First-principles data

## Cs2Mn3Se4 [Ibam, No. 72], bismuth dopant on a manganese site (Bi_{Mn}) (site 1 of 2), 1 out of 12
vdW-DF2 results
remark: not the ground state
cell spin magnetic moment: 54 μ_B
largest local spin magnetic moment μ_spin: 4.274 μ_B

## ZrNb2MoS8 [P3m1], neutral S vacancy (site 6 of 8), 36-atom cell
DFT-r2SCAN results
cell spin magnetic moment: 6.678 μ_B
largest local spin magnetic moment μ_spin: 0.500 μ_B